Task: estimate the r2SCAN result for the (010) surface of BaPd2Al5 [Immm] (7.3 Å film).
Answer: surface energy 1.17 J/m2

Q: What does PBEsol give for a (110)-oriented surface of CoSnTcTi [F4̄3m] (8.7 Å thick film)?
A: The surface energy is 2.14 J/m2.

Task: estimate the vdW-DF2 result for a (112̄0)-oriented surface of Br₆Hg₂NaRb [R3̄] (10.7 Å thick film) (remark: doubtful: it includes the strain energy of another functional's geometry).
Answer: surface energy 0.11 J/m2

Q: What does r2SCAN give for the (110) surface of HfGe2 [Cmcm] (11.0 Å film)?
A: The surface energy is 1.58 J/m2.

Task: estimate the r2SCAN result for the (11-20) surface of Al4P3As [P3m1] (9.7 Å film).
Answer: surface energy 0.89 J/m2

Task: estimate the r²SCAN+SOC result for a (100)-oriented surface of InTeZr [I4/mmm] (4.0 Å thick film) (remark: doubtful: it includes the strain energy of another functional's geometry).
Answer: surface energy 0.83 J/m2

Task: estimate the r2SCAN result for the (100) surface of Ti3PdAl2 [Cmmm] (7.6 Å film).
Answer: surface energy 1.92 J/m2

Q: What does r2SCAN give for the (110) surface of Zr3GaN [Cmcm] (9.7 Å film)?
A: The surface energy is 2.16 J/m2.

Q: What does PET-MAD-S 1.6 (machine-learned potential) give for a (110)-oriented surface of AgZn₄ [Immm] (9.2 Å thick film) (remark: doubtful: the cells may differ in a second way, such as a distortion that only some of them made, so their differences needn't come from the stated change)?
A: The surface energy is 0.58 J/m2.

Q: What does r²SCAN+rVV10 give for the (110) surface of ScSbSe [P4/nmm] (10.7 Å film)?
A: The surface energy is 0.61 J/m2.

Task: estimate the r2SCAN result for a (100)-oriented surface of Au₂Ca₂Cu [Immm] (6.3 Å thick film).
Answer: surface energy 0.95 J/m2

Q: What does HSE06 give for a (101̄0)-oriented surface of AsRhSc [P6̄2m] (17.0 Å thick film) (remark: doubtful: it includes the strain energy of another functional's geometry)?
A: The surface energy is 1.67 J/m2.

Q: What does r2SCAN give for a (112̄0)-oriented surface of AlAuTi [P6₃/mmc] (8.8 Å thick film)?
A: The surface energy is 1.71 J/m2.

Q: What does GAM give for the (0001) surface of Bi3Se3O [P63/m] (15.1 Å film) (remark: doubtful: it includes the strain energy of another functional's geometry)?
A: The surface energy is 0.12 J/m2.

Task: estimate the HSE06 result for a (112̄0)-oriented surface of Ag₃Al₃Cu₂ [P3m1] (7.1 Å thick film) (remark: doubtful: it includes the strain energy of another functional's geometry).
Answer: surface energy 0.93 J/m2

Task: estimate the PET-OMAD-S (machine-learned potential) result for the (100) surface of La3Pd2Si2N3 [I4/mmm] (3.9 Å film).
Answer: surface energy 0.94 J/m2

Task: estimate the PET-OMAD-S (machine-learned potential) result for a (110)-oriented surface of HfSi₂Ta₃ [Fmm2] (8.8 Å thick film).
Answer: surface energy 2.54 J/m2

Task: estimate the PBEsol result for a (100)-oriented surface of Ir₂Mg₂Sr [I4/mmm] (10.9 Å thick film).
Answer: surface energy 1.32 J/m2

Task: estimate the MACE-MPA-0 (machine-learned potential) result for the (001) surface of CaLaSi2 [Cmcm] (13.1 Å film).
Answer: surface energy 0.96 J/m2

Task: estimate the r2SCAN result for a (010)-oriented surface of CN₃Nb₂Ti₂ [C2/m] (4.6 Å thick film).
Answer: surface energy 3.03 J/m2

Q: What does PET-OMat-S (machine-learned potential) give for a (101̄0)-oriented surface of InMg₅ [R32] (7.9 Å thick film)?
A: The surface energy is 0.64 J/m2.

Task: estimate the BEEF-vdW result for a (100)-oriented surface of Cu₂InLu₂ [P4/mbm] (7.2 Å thick film) (remark: doubtful: it includes the strain energy of another functional's geometry).
Answer: surface energy 1.28 J/m2

Task: estimate the HISS+SOC result for a (110)-oriented surface of As₂Cs₂Ga₂O [C2/m] (3.8 Å thick film) (remark: doubtful: it includes the strain energy of another functional's geometry).
Answer: surface energy 0.25 J/m2

Task: estimate the LDA result for a (110)-oriented surface of Pt₅Zn₄Zr [P4/mmm] (4.1 Å thick film) (remark: doubtful: it includes the strain energy of another functional's geometry).
Answer: surface energy 2.20 J/m2